Calculated properties

Compound, Space group, System, Method, Remark, Result
monoclinic Mg3Cd2HgTe6 (magnesium cadmium mercury telluride), "Cm, monoclinic", -, DFT-LDA, doubtful: it includes the strain energy of another functional's geometry, ΔHf -0.52 eV/atom
B2 strontium sulphide, -, at a pressure of 4.5 GPa, r2SCAN meta-GGA, -, hole conductivity effective mass (directional harmonic mean) 0.421 m₀
trigonal CsInBiH (cesium indium bismuth hydride), "P3m1, trigonal", "(0001) biaxial strain, ε = +1%", BLYP, -, mean atomic volume 38.5 A^3/atom
cubic Ba2O6SeZn, "Fm-3m, cubic", uniaxially strained by +1.2% along [001], HSEsol, -, theoretical minimum vertical band gap 1.058 eV
InNbP2O8, C2/m, -, DFT (PBEsol), -, ΔHf -2.27 eV/atom
Zn3Hg2S4Te, Imm2, -, DFT (PBEsol), -, mean atomic volume 23.2 A^3/atom
monoclinic ZrV2Te4 (zirconium vanadium telluride), "Cm, monoclinic", -, HSE06 hybrid DFT, -, theoretical minimum vertical band gap 0.395 eV; largest on-site spin moment 2.551 μB
trigonal S4Se2SnV2, "P3m1, trigonal", -, rev-vdW-DF2, -, density ρ 4.847 g/cm3; avg. NN distance rNN 2.545 Å; unit-cell parameter a 3.232 Å; c 19.19 Å; average nearest-neighbor distance at the 6-coordinate Sn site 2.926 Å